Computed values

| Compound | Symmetry | Case | lab value | Method | Remark | Calculated bandgap energy [eV] |
|---|---|---|---|---|---|---|
| Zr3HfCN3 | Amm2 | at the lattice parameters of Zr3NbCN3 | - | r²SCAN | - | 0.00 |
| RuAl3 | Pmmn | - | - | HSE | - | 0.00 |
| Rb2PdF6 | P-3m1 | P = 5 GPa | - | AM05 | - | 2.13 |
| Ra2LuBiO6 | Fm-3m | - | - | r²SCAN | - | 2.07 |
| Mg5ZnTe6 | P-31m | +2% axial strain along [0001] at fixed cross-section | - | LDA (VWN) | - | 0.00 |
| SrS3 | Aea2 | - | - | HSE | - | 2.20 |
| Na2HgBr3Cl | Amm2 | - | - | BEEF-vdW | - | 1.89 |
| Pb4GeSn3 | Cmm2 | +3.6% axial strain along [001] at fixed cross-section | - | r2SCAN+SOC | - | 0.00 |
| Al4GaSb4As | Imm2 | - | - | GW (G0W0 from r2SCAN) | - | 1.48 |
| Tl2Au2Se3S | Amm2 | +2.4% axial strain along [010] at fixed cross-section | - | HSE | doubtful | 0.50 |
| ScBiO3 | Cc | biaxially strained by -1.5% in the (001) plane | - | HSE | - | 3.95 |
| B2AsSb | R3m | +3% axial strain along [1-100] at fixed cross-section | - | r²SCAN | - | 0.70 |
| Ta2Co3Ru3 | Fmmm | - | - | HSE | - | 0.00 |
| NaAg2AlCl6 | R3 | - | - | RS-DDH | - | 5.55 |
| Ca2SnSe2S | Imm2 | +0.75% biaxial strain in the (001) plane | - | HSE | - | 1.79 |
| Rb2MgCdF6 | Fm-3m | biaxially strained by +2.25% in the (001) plane, cell otherwise fixed | - | HSE | - | 7.15 |
| Mg3BN3 | P4/mmm | +1% [001] uniaxial strain | - | HSE | - | 1.37 |
| TiWCoCu | Pmmm | +2% axial strain along [001] at fixed cross-section | - | HSE | - | 0.00 |
| Sr2Ru4Ge2AsP | Amm2 | biaxially strained by +2% in the (100) plane | - | GGA-PBEsol | - | 0.00 |
| Mg2AsN3 | Cmc21 | - | - | HSE | - | 4.11 |
| Ca2Pd2Si | Immm | at the lattice parameters of La2Pd2Si | - | HSE | - | 0.00 |
| PtO2F | C2221 | - | - | r²SCAN | - | 0.00 |
| BaSrFeTaO6 | F-43m | - | - | PBEsol+DMFT | not the ground state | 3.29 |
| Ag5BrI4 | I4/mmm | - | - | PBEsol+D3(BJ) | - | 0.42 |
| GaB4As4Sb | Imm2 | - | - | GGA-PBEsol | doubtful: the gap is so narrow that the bands may be crossed or inverted | 0.05 |
| MgB2GeN4 | I-42m | +2.4% [100] uniaxial strain | - | HISS | - | 5.12 |
| Mg2PbGeP4 | I-4 | - | - | GGA-PBEsol | - | 0.90 |
| In2GaAlP4 | Pm | - | Al0.25Ga0.25In0.5P (alloy, F-43m): band gap 2.25 eV (disordered alloy, at direct-indirect crossover composition) | DD-PBE0 | - | 1.64 |
| Ge-I | - | P = 2 GPa | - | HSE | - | 0.87 |
| InGa5B2N8 | R3m | - | - | HISS+SOC | - | 3.01 |
| Mg8SeSTe6 | Pm | - | - | SCAN+rVV10 | - | 2.99 |
| AuGeP | R3m | - | - | GGA-PBEsol | - | 0.42 |